DFT results

crystal, symmetry, system, method, result
CrB-type HfAl, Cmcm, "(001) surface, ending in HfAl over HfAl", r²SCAN, outward shift δz of outer Hf atoms with respect to mid-slab -0.18 Å; outward shift δz of outer Al atoms with respect to mid-slab 0.12 Å
tetragonal Cu4La3P4O2, "I4/mmm, #139", "(101)-oriented surface, outermost layer P, subsurface Cu and La", r²SCAN, outward shift δz of outer P atoms with respect to mid-slab -0.07 Å
Ba2Sc2Bi2S, I4/mmm, "(001) surface, ending in Ba over Bi", r2SCAN+rVV10, outward shift δz of outer Ba atoms with respect to mid-slab 0.00 Å
tetragonal Al8Ge, "I4/mmm, #139", "(110)-oriented surface, outermost layer half a layer of Al2Ge, subsurface 3 Al", r²SCAN, outward shift δz of outer Al atoms with respect to mid-slab -0.06 Å; outward shift δz of outer Ge atoms with respect to mid-slab -0.17 Å
orthorhombic ZnNi2Tb2, "Immm, #71", "(101)-oriented surface, outermost layer half a layer of Zn, subsurface Tb", r²SCAN, outward shift δz of outer Zn atoms with respect to mid-slab -0.27 Å
orthorhombic AlZnON, "Pca21, #29", "(120)-oriented surface, outermost layer AlZnON, subsurface AlZnON", r²SCAN, outward shift δz of outer N atoms with respect to mid-slab -0.04 Å; outward shift δz of outer Al atoms with respect to mid-slab -0.29 Å; outward shift δz of outer O atoms with respect to mid-slab -0.03 Å
triclinic BiMnO5As, "P-1, #2", "(001)-oriented surface, outermost layer O, subsurface As", r2SCAN+U, outward shift δz of outer O atoms with respect to mid-slab -0.43 Å
trigonal Mg3Sc9O2, "P-3m1, #164", "(0001)-oriented surface, outermost layer Sc3Mg, subsurface O", r²SCAN, outward shift δz of outer Sc atoms with respect to mid-slab 0.01 Å; outward shift δz of outer Mg atoms with respect to mid-slab 0.02 Å